First-principles data

r²SCAN+rVV10 run on orthorhombic HfO2 (space group Pbca, antipolar), at zero stress finished: cell volume normalized per cation site = 32.87 Å^3
ωB97M-V/SMD//B3LYP-D4 with 12 explicit outer waters and a learned potential's vibrations run on aqueous conversion of [Ru(H2P2O7)(H2O)5]⁺ (octahedral, doublet, ligand bound by 1 phosphoryl O, protonated at phosphoryl O ×2) to [Ru(H2P2O7)(H2O)4]⁺ (octahedral, doublet, ligand bound by 2 phosphoryl O, protonated at phosphoryl O ×2), balanced by liquid water; ligand, in any protonation state: pyrophosphate (remark: not checked against measurements; unsure by about 10 kJ/mol) finished: ΔG° at 25 °C = 30.0 kJ mol⁻¹
HISS + transition-state theory with r²SCAN prefactors run on interstitial hydrogen in amorphous gallium zinc oxide (Ga:Zn = 1:2), number of atoms: 156, sample index: 3 (remark: a learned potential made the glass; the activation energy is too high, to judge by measurements) finished: common logarithm of the defect's effective diffusion coefficient in cm² s⁻¹, 100 °C, EF = EC, trapping at charge -1 included = -23.2, common logarithm of the defect's effective diffusion coefficient in cm² s⁻¹, 200 °C, EF = EC, trapping at charge -1 included = -18.3, common logarithm of the defect's effective diffusion coefficient in cm² s⁻¹, 300 °C, EF = EC, trapping at charge -1 included = -15.1, common logarithm of the defect's effective diffusion coefficient in cm² s⁻¹, 400 °C, EF = EC, trapping at charge -1 included = -12.9
DFT (PBEsol) run on HfAl (Cmcm, no. 63), exchange of a host Al atom with a neighboring Al vacancy, jump vector (0, 0, 1) in fractional coordinates, jump length 4.27 Å (remark: not checked against measurements; another atom leaves its site on the way) finished: saddle-point energy relative to the initial state = 5.10 eV
r2SCAN meta-GGA run on aluminum (Fm-3m, no. 225), freestanding 0.69-nm-thick (111)-oriented thin film, slab of 3 atomic layers, ordered N adlayer (7.3 atoms/nm²) on the top surface (remark: this method missed its lab check on elements' work functions) finished: average work function of the top and bottom surfaces = 4.37 eV
LAK + defect scattering theory run on VSi2 (P6222), Si on V's site (remark: not checked against measurements; only the initial slope, as a whole at.% may add far less) finished: Tr(Δρ0)/(3c) (c → 0) = 66.4 μΩ cm per at.%
scalar-relativistic Hartree-Fock run on an isolated pair of neutral Zn and W atoms, lowest electronic state found, spin-unrestricted (remark: unlike r2SCAN's) finished: twice the total spin projection (2S_z) at 0.35 Å = 2, twice the total spin projection (2S_z) at 0.6 Å = 4, twice the total spin projection (2S_z) at 0.9 Å = 4, twice the total spin projection (2S_z) at 1 Å = 4, twice the total spin projection (2S_z) at 1.1 Å = 4, twice the total spin projection (2S_z) at 1.2 Å = 4
transition-state theory with Eckart tunneling on PW6B95-D3(BJ)//ωB97X-D3(BJ) run on oxidative addition reaction RhCl(PF3)2 + Si2H6 → Rh(SiH3)2Cl(PF3)2 in the gas phase (remark: the same calculation in ωB97M-V missed its lab check on rates; in ωB97M-V at 300 °C it's limited by collisions, so only an upper bound; overstated, as the saddle lies below the reactants; may be far slower at low pressure) finished: log10(k∞/cm³ molecule⁻¹ s⁻¹) at 100 °C = -9.5, log10(k∞/cm³ molecule⁻¹ s⁻¹) at 200 °C = -9.5, log10(k∞/cm³ molecule⁻¹ s⁻¹) at 300 °C = -9.4, log10(k∞/cm³ molecule⁻¹ s⁻¹) at 400 °C = -9.5
scalar-relativistic r²SCAN run on Nb–Ta pair (neutral atoms, isolated), interaction energy as a fraction of the bare internuclear repulsion, lowest state identified (remark: not checked against measurements; lacks spin-orbit coupling, which matters here) finished: interatomic screening function at 1.1 Å separation = 0.00323, interatomic screening function at 1.2 Å separation = 0.00211, interatomic screening function at 1.3 Å separation = 0.00134, interatomic screening function at 1.4 Å separation = 0.000804, interatomic screening function at 1.5 Å separation = 0.000444, interatomic screening function at 1.6 Å separation = 0.000204
r²SCAN+rVV10 run on bare RuAl(110), F atom (bonded to Ti, and to Al of the surface; one of 2 alike) of intact adsorbed TiF4, coverage 1.00 per nm² finished: bonded F–Ti distance = 2.02 Å, adsorbate–substrate bond distance d(F–Al) = 1.85 Å, height above the topmost non-hydrogen atom of the adsorbate-free surface = 2.0 Å
HSE06 hybrid DFT run on c-silicon, nitrogen interstitial, charge 0, spin 1/2, about Cs symmetry, nucleus: Si with 4 Si at 2.33 to 2.36 Å, 3.72 Å from the atom with the most spin, mean of 2 alike finished: spin density integrated over the atom's Voronoi cell = 0.030 electrons, s-projected spin magnetization within the atom's PAW sphere = 0.003 electrons, p-projected spin magnetization within the atom's PAW sphere = 0.009 electrons, d contribution to the site's PAW-sphere spin magnetisation = 0.001 electrons
PBE0-D3(BJ)//ωB97X-D3(BJ) run on intermediate formed when RhCl3 undergoes gas-phase ligand exchange with Al(CH3)3 to yield Rh(CH3)Cl2 and Al(CH3)2Cl, singlet spin state, has both the bonds the reaction breaks and those it forms, lies off the path (remark: not checked against measurements; a ground state's spin is unsure) finished: 298 K enthalpy referenced to the isolated reactants = -191.4 kJ mol⁻¹
RPBE on rescaled PBEsol geometries run on cobalt aluminide (Pm-3m, no. 221), freestanding 4.99-nm-thick (110)-oriented thin film, at 300 K, for charge transport in the [1-10] direction in a slab of 25 atomic planes (remark: not checked against measurements) finished: Sharvin conductance per unit width with EF shifted by -0.2 eV = 22.2 G₀/nm, Sharvin conductance per unit width with EF shifted by -0.1 eV = 22.3 G₀/nm, Sharvin conductance per unit width with EF shifted by +0.1 eV = 29.8 G₀/nm, Sharvin conductance per unit width with EF shifted by +0.2 eV = 37.7 G₀/nm
r²SCAN-D4//ωB97X-D3(BJ) run on gas-phase dissociative electron attachment e⁻ + NbO(OMe)2 → NbO(OMe) + OCH3⁻ (remark: not checked against measurements) finished: thermochemical threshold at 0 K = 3.33 eV
r²SCAN ΔSCF on r²SCAN+rVV10 geometries run on bare α-Al2O3(0001), surface Al atom (bonded to 5 O; 1.5 Å below the adsorbate-free surface's top heavy atom) beside intact adsorbed MoF6, coverage 0.73 per nm² (remark: its lab check passed, but had no case like this; partly dissociated, with a bond stretched by over 18%; at best metastable, as a reacted form is lower; a bond of the surface opens) finished: Al 2p3/2 chemical shift referenced to the substrate's own Al 2p3/2 line = 0.21 eV, initial-state component of the Al 2p3/2 binding energy shift with respect to the substrate line = 0.07 eV, final-state term of ΔEB(Al 2p3/2) relative to the substrate peak = 0.14 eV
r²SCAN with HSE06 band edges run on YAl3N4 (Cm, no. 8), chromium-for-yttrium substitution, ordered alloy, chemical potentials referenced to the elemental phases (remark: not checked against measurements) finished: defect formation energy with EF halfway between the VBM and CBM = 0.74 eV, most stable charge state with the Fermi level at midgap = 1 e
DFT-LDA run on (Na, Al)-codoped w-ZnO with Na on 16.7% and Al on 16.7% of cation sites, stress-free, Zn32Na8Al8O48 SQS supercell, one configuration, monodomain (remark: not checked against measurements) finished: stress-form piezoelectric constant (e33) = 1.24 C m⁻², stress-form piezoelectric constant (e31) = -0.55 C m⁻², stress-form piezoelectric constant (e15) = -0.46 C m⁻², clamped-film piezoelectric coefficient e31,f = -1.23 C m⁻²
HSE06-D3(BJ)//r²SCAN+rVV10 run on bilayer-stepped 4H-SiC(000-1), otherwise H-saturated, reaction SiH2Cl2(g) → SiHCl2* + H* (dissociative adsorption; SiHCl2 goes to the C atom and H to the Si atom) at an atom of a step's edge and a top atom bonded to it (bare Si and bare C), in-plane supercell area 2.62 nm² (remark: not checked against measurements) finished: adsorption energy before reaction (negative if bound) = -0.61 eV, reaction energy from separated reactants to product = -3.56 eV
r2SCAN meta-GGA run on single O2 molecule in an interstitial position in amorphous 2:1 Ga-Zn oxide, cavity-adjacent site, triplet η¹-O2 on Zn when q = 0, r(Zn–O) = 2.44 Å, terminal O not metal-coordinated (remark: a learned potential made the glass; not checked against measurements, and a related check on crystals missed; one site in one model) finished: (0/2−) level's depth below the conduction band minimum = 0.55 eV, (0/1−) level's depth below the conduction band minimum = 0.61 eV, (1−/2−) level's depth below the conduction band minimum = 0.49 eV
DFT (PBEsol) run on planar-constrained hexagonal h-AlN with 16.7% of the cations replaced by Ca and 16.7% by Ti, 0 GPa, Al32Ca8Ti8N48 quasirandom supercell, single configuration (remark: not checked against measurements) finished: ΔE relative to wurtzite = 126.2 meV per formula unit
r²SCAN + transition-state theory with a kT/h prefactor run on missing O atom near the interface of amorphous HfO2 with amorphous InGa3Zn2O8, 2.6 Å into the amorphous InGa3Zn2O8 from interface 2, total charge +2, reaction: H in the O vacancy + H on a nearby anion → the vacancy + H2 (remark: one path at one site in one model; the reactants have a lower arrangement; not checked against measurements) finished: base-10 logarithm of the zero-point-corrected forward rate in s⁻¹ at 125 °C = 8.0, base-10 logarithm of the zero-point-corrected forward rate in s⁻¹ at 400 °C = 10.2
LAK on r²SCAN geometries run on amorphous In-Ga-Zn-O (In:Ga:Zn = 10:1:1), O atom (bonded to 3 In and 1 Ga; 3.03 Å from the defect) at interstitial H (charge -1; as H on metal; nearest metals In at 1.9 Å, In at 2.2 Å, In at 2.6 Å, In at 3.2 Å and In at 3.3 Å) (remark: such values missed their lab check; a learned potential made the glass; usually not the lowest form at this charge; the sign means little, as η is near 1) finished: NQCC C_Q for ¹⁷O = -2.24 MHz
transition-state theory on r²SCAN+rVV10 run on clean (0001) facet of Ru, reaction C6H17N2Si* + NH3 → SiMe2(NMe2)2 + NH2* at a full inhibitor layer of bis(dimethylamino)dimethylsilane (bound by SiMe2(NMe2)2 → SiC6H17N2* + ½ H2; 1.9 per nm²), 1.57 nm² periodic slab, gas held at 10 Pa (remark: this method missed its lab check on layers' densities and losses; the reference surface relaxed to a lower form) finished: log10[k_des(product) (s⁻¹)] at 250 °C = 10.2, log10 of the reaction probability per impingement at T = 250 °C = -8.5
ωB97M-V//ωB97X-D3(BJ) run on the gas-phase ion-pair formation e⁻ + MoBr5 → MoBr4⁺ + Br⁻ + e⁻ (remark: not checked against measurements) finished: thermochemical threshold at 0 K = 6.36 eV